Calculated properties

Q: What does PBEsol give for Pb replacing Ag in Ag1 Ga1 Hg2 S4 [I4̄2m] (sublattice concentration 1/4)?
A: The energy of substitution is 0.58 eV.

Q: What does WC give for the (101) facet of Hf2 Ir3 Mg1 [P4/mmm] (9.0 Å thick) (remark: doubtful: it includes the strain energy of another functional's geometry)?
A: The specific surface energy is 2.47 J/m2.

Task: estimate the PBEsol+D3 result for CsNa2H2F [Immm].
Answer: electron effective mass 0.54 mₑ

Q: What does PBEsol give for Sr2Ag2In [C2/c]?
A: The minimum distance between any two atoms is 2.813 Å.

Q: What does PBEsol give for Lu replacing Sc in B4 Ca1 Sc1 [P6/mmm] (sublattice concentration 1/4)?
A: The density of states within about 0.4 eV of the Fermi energy is 0.253 states/eV per atom.

Q: What does SevenNet-l3i5 (machine-learned potential) give for La2 O6 Sr1 Zr1 [R3]?
A: The Voigt–Reuss–Hill shear modulus is 43.66 GPa, the Hill-averaged Young's modulus is 114.5 GPa, the C11 is 198.0 GPa, the C12 is 105.0 GPa, the C13 is 61.77 GPa and the C33 is 115.4 GPa.

Q: What does r2SCAN+SOC give for Te replacing I in Cl2 I1 Na1 [R3̄m] (sublattice concentration 1/7)?
A: The total spin moment m_s of the cell is 1.015 μB, the largest on-site spin moment is 0.458 μB and the magnitude of the largest atomic orbital magnetic moment is 0.389 μB.

Task: estimate the rev-vdW-DF2 result for Ge1 Mo1 Ru1 [P6̄m2] (remark: doubtful: it includes the strain energy of another functional's geometry).
Answer: ΔH_f -0.06 eV atom⁻¹

Task: estimate the HLE16 result for the (010) facet of Al1 In2 N1 P2 [Imm2] (9.8 Å thick).
Answer: EA 5.07 eV

Task: estimate the r²SCAN result for Ge6 Sc3 Si6 Y1 [Cm].
Answer: speed of sound (shear waves, polycrystal) 3.675 km/s and θ_D from elastic constants 460.0 K

Task: estimate the optB88-vdW result for the (101̄1) facet of Ir2 Pd1 Y4 [R3̄m] (12.3 Å thick) (remark: doubtful: it includes the strain energy of another functional's geometry).
Answer: specific surface energy 1.50 J/m2

Task: estimate the MS-PBEl result for In1 S1 Sb1 Te2 [Pm].
Answer: hole effective mass (harmonic mean over directions) 0.454 mₑ